With r2SCAN, we obtain for TiVC2 (R-3m) a magnetization M of 0.00 Bohr magnetons per atom.